{"compound": "amorphous Ga-Zn oxide (Ga:Zn = 1:1)", "system": "O atom (bonded to 1 Ga and 2 Zn; 3.01 Å from the defect) at an O vacancy (charge +2; the missing O was bonded to 2 Ga and 1 Zn; nearest metals Zn at 2.5 Å, Ga at 2.9 Å, Ga at 2.9 Å, Zn at 2.9 Å and Ga at 3.1 Å)", "method": "r²SCAN", "remark": "not checked against measurements; a learned potential made the glass; includes a lasting rearrangement of the glass; without the cell's charged background, about 0.2 eV higher per unit of positive charge; with the core hole its sign may differ", "O 1s XPS binding energy shift (initial-state approximation) referenced to the mean of all O sites in the defect-free film [eV]": -0.50, "initial-state chemical shift of the O 1s XPS binding energy from the same atom's defect-free value [eV]": -0.01}
{"compound": "non-crystalline In-Zn oxide of metal composition In:Zn = 1:3", "system": "O atom (bonded to 1 In and 3 Zn; 2.28 Å from the defect) at an O vacancy (charge +2; the missing O was bonded to 4 Zn; nearest metals Zn at 1.5 Å, Zn at 1.9 Å, Zn at 2.8 Å, Zn at 2.9 Å and Zn at 3.0 Å)", "method": "r²SCAN", "remark": "not checked against measurements; a learned potential made the glass; includes a lasting rearrangement of the glass; without the cell's charged background, about 0.2 eV higher per unit of positive charge; with the core hole its sign may differ", "O 1s XPS binding energy shift (initial-state approximation) referenced to the mean of all O sites in the defect-free film [eV]": -0.02, "initial-state chemical shift of the O 1s XPS binding energy from the same atom's defect-free value [eV]": 0.26}
{"compound": "non-crystalline Ga-Zn oxide of metal composition Ga:Zn = 1:2", "system": "O atom (bonded to 1 Ga and 3 Zn; 2.63 Å from the defect) at interstitial H (charge -1; as H on metal; nearest metals Zn at 1.7 Å, Zn at 1.7 Å, Zn at 2.6 Å, Ga at 2.7 Å and Zn at 2.7 Å)", "method": "r²SCAN", "remark": "not checked against measurements; a learned potential made the glass; usually not the lowest form at this charge; without the cell's charged background, about 0.2 eV higher per unit of positive charge; with the core hole its sign may differ", "O 1s XPS binding energy shift (initial-state approximation) referenced to the mean of all O sites in the defect-free film [eV]": 0.43, "initial-state chemical shift of the O 1s XPS binding energy from the same atom's defect-free value [eV]": -0.24}
{"compound": "amorphous form of In2O3", "system": "O atom (bonded to 4 In; 3.36 Å from the defect) at an O vacancy (charge +2; the missing O was bonded to 4 In; nearest metals In at 2.4 Å, In at 2.4 Å, In at 2.4 Å, In at 2.5 Å and In at 3.1 Å)", "method": "r²SCAN", "remark": "not checked against measurements; a learned potential made the glass; without the cell's charged background, about 0.2 eV higher per unit of positive charge; with the core hole its sign may differ", "O 1s XPS binding energy shift (initial-state approximation) referenced to the mean of all O sites in the defect-free film [eV]": 0.00, "initial-state chemical shift of the O 1s XPS binding energy from the same atom's defect-free value [eV]": 0.01}
{"compound": "amorphous In-Ga oxide (In:Ga = 1:5)", "system": "O atom (bonded to 1 In and 2 Ga; 3.43 Å from the defect) at interstitial H (charge -1; as H on metal; nearest metals Ga at 1.7 Å, Ga at 1.8 Å, Ga at 2.7 Å, Ga at 3.2 Å and Ga at 3.2 Å)", "method": "r²SCAN", "remark": "not checked against measurements; a learned potential made the glass; usually not the lowest form at this charge; without the cell's charged background, about 0.2 eV higher per unit of positive charge; with the core hole its sign may differ", "O 1s XPS binding energy shift (initial-state approximation) referenced to the mean of all O sites in the defect-free film [eV]": 0.72, "initial-state chemical shift of the O 1s XPS binding energy from the same atom's defect-free value [eV]": 0.04}
{"compound": "non-crystalline In-Zn oxide of metal composition In:Zn = 2:1", "system": "O atom (bonded to 4 In; 3.28 Å from the defect) at an O vacancy (charge +2; the missing O was bonded to 2 In and 1 Zn; nearest metals Zn at 1.5 Å, In at 2.1 Å, Zn at 2.7 Å, In at 2.9 Å and Zn at 3.1 Å)", "method": "r²SCAN", "remark": "not checked against measurements; a learned potential made the glass; without the cell's charged background, about 0.2 eV higher per unit of positive charge; with the core hole its sign may differ", "O 1s XPS binding energy shift (initial-state approximation) referenced to the mean of all O sites in the defect-free film [eV]": 0.45, "initial-state chemical shift of the O 1s XPS binding energy from the same atom's defect-free value [eV]": -0.12}
{"compound": "non-crystalline In-Zn oxide of metal composition In:Zn = 1:2", "system": "O atom (bonded to 4 In; 2.88 Å from the defect) at interstitial H (charge +1; as a hydroxyl; nearest metals Zn at 2.4 Å, Zn at 2.5 Å, Zn at 2.5 Å, In at 2.6 Å and Zn at 2.6 Å)", "method": "r²SCAN", "remark": "not checked against measurements; a learned potential made the glass; without the cell's charged background, about 0.2 eV higher per unit of positive charge; with the core hole its sign may differ", "O 1s XPS binding energy shift (initial-state approximation) referenced to the mean of all O sites in the defect-free film [eV]": -0.04, "initial-state chemical shift of the O 1s XPS binding energy from the same atom's defect-free value [eV]": 0.05}
{"compound": "amorphous form of Ga2O3", "system": "O atom (bonded to 3 Ga; 3.59 Å from the defect) at interstitial H (charge +1; as a hydroxyl; nearest metals Ga at 2.4 Å, Ga at 2.4 Å, Ga at 2.8 Å, Ga at 3.0 Å and Ga at 3.3 Å)", "method": "r²SCAN", "remark": "not checked against measurements; a learned potential made the glass; without the cell's charged background, about 0.2 eV higher per unit of positive charge; with the core hole its sign may differ", "O 1s XPS binding energy shift (initial-state approximation) referenced to the mean of all O sites in the defect-free film [eV]": 0.01, "initial-state chemical shift of the O 1s XPS binding energy from the same atom's defect-free value [eV]": 0.21}
{"compound": "amorphous In-Ga-Zn oxide (In:Ga:Zn = 4:1:1)", "system": "O atom (bonded to 3 In and 1 Ga; 3.22 Å from the defect) at an O vacancy (charge +2; the missing O was bonded to 4 In; nearest metals In at 2.2 Å, In at 2.5 Å, In at 2.5 Å, In at 2.6 Å and In at 3.1 Å)", "method": "r²SCAN", "remark": "not checked against measurements; a learned potential made the glass; without the cell's charged background, about 0.2 eV higher per unit of positive charge; with the core hole its sign may differ", "O 1s XPS binding energy shift (initial-state approximation) referenced to the mean of all O sites in the defect-free film [eV]": 0.55, "initial-state chemical shift of the O 1s XPS binding energy from the same atom's defect-free value [eV]": 0.15}
{"compound": "amorphous In-Ga-Zn oxide (In:Ga:Zn = 1:4:1)", "system": "O atom (bonded to 1 In, 1 Ga and 1 Zn; 3.75 Å from the defect) at an O vacancy (charge 0; the missing O was bonded to 1 Ga and 2 Zn; nearest metals Zn at 1.5 Å, Ga at 1.7 Å, Zn at 1.9 Å, Ga at 3.2 Å and In at 3.6 Å)", "method": "r²SCAN", "remark": "not checked against measurements; a learned potential made the glass; includes a lasting rearrangement of the glass; with the core hole its sign may differ", "O 1s XPS binding energy shift (initial-state approximation) referenced to the mean of all O sites in the defect-free film [eV]": 0.08, "initial-state chemical shift of the O 1s XPS binding energy from the same atom's defect-free value [eV]": -0.10}
{"compound": "non-crystalline In-Zn oxide of metal composition In:Zn = 1:1", "system": "O atom (bonded to 1 In and 3 Zn; 3.53 Å from the defect) at an O vacancy (charge +2; the missing O was bonded to 2 In and 2 Zn; nearest metals In at 2.2 Å, Zn at 2.3 Å, Zn at 2.5 Å, In at 2.7 Å and Zn at 2.9 Å)", "method": "r²SCAN", "remark": "not checked against measurements; a learned potential made the glass; includes a lasting rearrangement of the glass; without the cell's charged background, about 0.2 eV higher per unit of positive charge; with the core hole its sign may differ", "O 1s XPS binding energy shift (initial-state approximation) referenced to the mean of all O sites in the defect-free film [eV]": 0.14, "initial-state chemical shift of the O 1s XPS binding energy from the same atom's defect-free value [eV]": -0.13}
{"compound": "non-crystalline In-Zn oxide of metal composition In:Zn = 1:5", "system": "O atom (of a hydroxyl; neighbours Zn at 1.98 Å (which has 3 O), Zn at 2.01 Å (5 O), Zn at 2.08 Å (4 O); H at 0.996 Å; 1.0 Å from the defect) at interstitial H (charge -1; as a hydroxyl; nearest metals Zn at 2.4 Å, Zn at 2.4 Å, Zn at 2.4 Å, Zn at 2.6 Å and Zn at 2.7 Å)", "method": "r²SCAN", "remark": "not checked against measurements; a learned potential made the glass; metals trap two of the electrons, and in HSE06 such forms are almost never as stable as charge +1; includes a lasting rearrangement of the glass; without the cell's charged background, about 0.2 eV higher per unit of positive charge; with the core hole its sign may differ", "O 1s XPS binding energy shift (initial-state approximation) referenced to the mean of all O sites in the defect-free film [eV]": 0.85, "initial-state chemical shift of the O 1s XPS binding energy from the same atom's defect-free value [eV]": 1.03}
{"compound": "amorphous InGaZnO4 quenched at 3 K/ps", "system": "O atom (bonded to 2 In and 1 Zn; to 2 In, 1 Ga and 1 Zn without the defect; 2.95 Å from the defect) at an O vacancy with one H 2.1 Å away (charge -1; as H on metal; the missing O was bonded to 2 In, 1 Ga and 1 Zn; the metals nearest to the vacant site are In at 1.3 Å, In at 2.1 Å, Ga at 2.3 Å, Zn at 2.7 Å and Ga at 3.4 Å)", "method": "r²SCAN", "remark": "not checked against measurements; a learned potential made the glass; metals trap two of the electrons, and in HSE06 such forms are almost never as stable as charge +1; without the cell's charged background, about 0.2 eV higher per unit of positive charge; with the core hole its sign may differ", "O 1s XPS binding energy shift (initial-state approximation) referenced to the mean of all O sites in the defect-free film [eV]": -0.90, "initial-state chemical shift of the O 1s XPS binding energy from the same atom's defect-free value [eV]": -0.39}
{"compound": "amorphous In-Ga oxide (In:Ga = 1:2)", "system": "O atom (bonded to 2 In and 1 Ga; 2.77 Å from the defect) at an O vacancy (charge 0; the missing O was bonded to 2 Ga; nearest metals Ga at 1.6 Å, Ga at 1.7 Å, Ga at 2.6 Å, In at 3.3 Å and In at 3.5 Å)", "method": "r²SCAN", "remark": "not checked against measurements; a learned potential made the glass; with the core hole its sign may differ", "O 1s XPS binding energy shift (initial-state approximation) referenced to the mean of all O sites in the defect-free film [eV]": -0.40, "initial-state chemical shift of the O 1s XPS binding energy from the same atom's defect-free value [eV]": -0.05}
{"compound": "amorphous In-Ga oxide (In:Ga = 2:1)", "system": "O atom (bonded to 3 In and 1 Ga; 3.38 Å from the defect) at an O vacancy (charge +2; the missing O was bonded to 4 In; nearest metals In at 2.1 Å, In at 2.2 Å, In at 2.4 Å, In at 2.7 Å and In at 3.2 Å)", "method": "r²SCAN", "remark": "not checked against measurements; a learned potential made the glass; without the cell's charged background, about 0.2 eV higher per unit of positive charge; with the core hole its sign may differ", "O 1s XPS binding energy shift (initial-state approximation) referenced to the mean of all O sites in the defect-free film [eV]": 0.54, "initial-state chemical shift of the O 1s XPS binding energy from the same atom's defect-free value [eV]": -0.07}
{"compound": "amorphous In-Ga-Zn oxide (In:Ga:Zn = 1:1:4)", "system": "O atom (bonded to 2 In and 2 Zn; 3.09 Å from the defect) at interstitial H (charge -1; as H on metal; nearest metals Zn at 1.6 Å, Zn at 1.7 Å, In at 2.9 Å, In at 2.9 Å and Zn at 3.0 Å)", "method": "r²SCAN", "remark": "not checked against measurements; a learned potential made the glass; usually not the lowest form at this charge; without the cell's charged background, about 0.2 eV higher per unit of positive charge; with the core hole its sign may differ", "O 1s XPS binding energy shift (initial-state approximation) referenced to the mean of all O sites in the defect-free film [eV]": 0.11, "initial-state chemical shift of the O 1s XPS binding energy from the same atom's defect-free value [eV]": 0.12}
{"compound": "amorphous Ga-Zn oxide (Ga:Zn = 2:1)", "system": "O atom (bonded to 1 Ga and 2 Zn; 3.44 Å from the defect) at an O vacancy holding one H (charge -1; as H on metal; the missing O was bonded to 3 Ga; nearest metals Ga at 1.6 Å, Ga at 1.7 Å, Ga at 2.2 Å, Zn at 3.3 Å and Ga at 3.5 Å)", "method": "r²SCAN", "remark": "not checked against measurements; a learned potential made the glass; metals trap two of the electrons; without the cell's charged background, about 0.2 eV higher per unit of positive charge; with the core hole its sign may differ", "O 1s XPS binding energy shift (initial-state approximation) referenced to the mean of all O sites in the defect-free film [eV]": -0.33, "initial-state chemical shift of the O 1s XPS binding energy from the same atom's defect-free value [eV]": 0.10}
{"compound": "amorphous oxide with a metal composition of In:Ga:Zn = 3:1:1", "system": "O atom (bonded to 2 In and 2 Zn; to 1 In and 2 Zn without the defect; 3.27 Å from the defect) at an O vacancy (charge 0; the missing O was bonded to 2 In and 2 Zn; nearest metals Zn at 1.5 Å, In at 1.9 Å, In at 2.3 Å, Zn at 2.3 Å and Zn at 3.5 Å)", "method": "r²SCAN", "remark": "not checked against measurements; a learned potential made the glass; it may ionize in a larger cell; with the core hole its sign may differ", "O 1s XPS binding energy shift (initial-state approximation) referenced to the mean of all O sites in the defect-free film [eV]": -0.12, "initial-state chemical shift of the O 1s XPS binding energy from the same atom's defect-free value [eV]": 0.05}
{"compound": "non-crystalline Ga-Zn oxide of metal composition Ga:Zn = 1:5", "system": "O atom (bonded to 1 Ga and 3 Zn; 3.40 Å from the defect) at an O vacancy holding one H (charge -1; as H on metal; the missing O was bonded to 1 Ga and 3 Zn; nearest metals Ga at 1.7 Å, Zn at 1.8 Å, Zn at 2.3 Å, Zn at 2.6 Å and Zn at 3.1 Å)", "method": "r²SCAN", "remark": "not checked against measurements; a learned potential made the glass; it may ionize in a larger cell; metals trap two of the electrons, and in HSE06 such forms are almost never as stable as charge +1; without the cell's charged background, about 0.2 eV higher per unit of positive charge; with the core hole its sign may differ", "O 1s XPS binding energy shift (initial-state approximation) referenced to the mean of all O sites in the defect-free film [eV]": 0.33, "initial-state chemical shift of the O 1s XPS binding energy from the same atom's defect-free value [eV]": -0.29}
{"compound": "non-crystalline In-Ga oxide of metal composition In:Ga = 3:1", "system": "O atom (bonded to 3 In; 2.55 Å from the defect) at an O vacancy holding two H (charge +2; as one H on metal and a hydroxyl; the missing O was bonded to 3 In and 1 Ga; nearest metals In at 2.1 Å, Ga at 2.2 Å, In at 2.2 Å, In at 2.5 Å and In at 3.4 Å)", "method": "r²SCAN", "remark": "not checked against measurements; a learned potential made the glass; without the cell's charged background, about 0.2 eV higher per unit of positive charge; with the core hole its sign may differ", "O 1s XPS binding energy shift (initial-state approximation) referenced to the mean of all O sites in the defect-free film [eV]": 0.02, "initial-state chemical shift of the O 1s XPS binding energy from the same atom's defect-free value [eV]": 0.47}
{"compound": "amorphous oxide with a metal composition of In:Ga:Zn = 2:1:3", "system": "O atom (bonded to 1 Ga and 2 Zn; 3.19 Å from the defect) at an O vacancy (charge 0; the missing O was bonded to 2 In and 2 Zn; nearest metals In at 1.6 Å, Zn at 1.8 Å, In at 2.3 Å, Zn at 2.5 Å and Zn at 3.4 Å)", "method": "r²SCAN", "remark": "not checked against measurements; a learned potential made the glass; with the core hole its sign may differ", "O 1s XPS binding energy shift (initial-state approximation) referenced to the mean of all O sites in the defect-free film [eV]": -0.05, "initial-state chemical shift of the O 1s XPS binding energy from the same atom's defect-free value [eV]": -0.44}
{"compound": "amorphous oxide with a metal composition of In:Ga:Zn = 2:3:1", "system": "O atom (bonded to 1 In and 2 Ga; 3.38 Å from the defect) at interstitial H (charge +1; as a hydroxyl; nearest metals Ga at 2.3 Å, Ga at 2.6 Å, In at 2.6 Å, In at 3.0 Å and Ga at 3.0 Å)", "method": "r²SCAN", "remark": "not checked against measurements; a learned potential made the glass; without the cell's charged background, about 0.2 eV higher per unit of positive charge; with the core hole its sign may differ", "O 1s XPS binding energy shift (initial-state approximation) referenced to the mean of all O sites in the defect-free film [eV]": -0.46, "initial-state chemical shift of the O 1s XPS binding energy from the same atom's defect-free value [eV]": 0.12}
{"compound": "non-crystalline Ga-Zn oxide of metal composition Ga:Zn = 5:1", "system": "O atom (bonded to 3 Ga; 3.53 Å from the defect) at interstitial H (charge +1; as a hydroxyl; nearest metals Ga at 2.3 Å, Ga at 2.4 Å, Ga at 2.7 Å, Ga at 2.9 Å and Ga at 3.1 Å)", "method": "r²SCAN", "remark": "not checked against measurements; a learned potential made the glass; without the cell's charged background, about 0.2 eV higher per unit of positive charge; with the core hole its sign may differ", "O 1s XPS binding energy shift (initial-state approximation) referenced to the mean of all O sites in the defect-free film [eV]": -0.15, "initial-state chemical shift of the O 1s XPS binding energy from the same atom's defect-free value [eV]": 0.05}
{"compound": "amorphous In-Ga-Zn oxide (In:Ga:Zn = 3:2:1)", "system": "O atom (bonded to 2 In and 2 Ga; 2.62 Å from the defect) at an O vacancy holding one H (charge -1; as H on metal; the missing O was bonded to 2 In, 1 Ga and 1 Zn; nearest metals Ga at 1.9 Å, Zn at 2.1 Å, In at 2.2 Å, In at 2.4 Å and In at 3.6 Å)", "method": "r²SCAN", "remark": "not checked against measurements; a learned potential made the glass; it may ionize in a larger cell; metals trap two of the electrons, and in HSE06 such forms are almost never as stable as charge +1; without the cell's charged background, about 0.2 eV higher per unit of positive charge; with the core hole its sign may differ", "O 1s XPS binding energy shift (initial-state approximation) referenced to the mean of all O sites in the defect-free film [eV]": -0.17, "initial-state chemical shift of the O 1s XPS binding energy from the same atom's defect-free value [eV]": -0.03}